First-principles data

Q: What does WC give for a neutral vacant Sb site (site 5 of 6) in In7AsSb6 [R3m, no. 160] (cell size N_atoms = 42)?
A: The average DOS within approximately ±0.4 eV of the Fermi level is 0.157 states/eV per atom.